Calculated properties

| formula | case | theory | remark | newly formed Si-N bond length in the product [angstrom] |
|---|---|---|---|---|
| Si0.5Ge0.5(100)-(2×1), with one H on each dimer atom | reaction Si-H* + HfCp(NMe2)3 → Si-NMe2* + HfH(C5H5)(NMe2)2 (HfCp(NMe2)3 = (cyclopentadienyl)tris(dimethylamido)hafnium), 1.22 nm² cell | r2SCAN+rVV10 | one random arrangement of the alloy | 1.73 |